r2SCAN+rVV10 shifted to the HSE06 gap run on Sn2ZrCl8 (space group No. 12) finished: refractive index at long wavelengths = 2.10, electronic permittivity = 4.40, refractive index at 589 nm = 2.20, birefringence at long wavelengths = 0.068, birefringence at 589 nm = 0.072, Abbe number = 13